Calculated properties

crystal  space group  system  theory  surface energy per unit area [J/m^2]
L10 PdAg  P4/mmm  (101) surface  r²SCAN+rVV10  1.5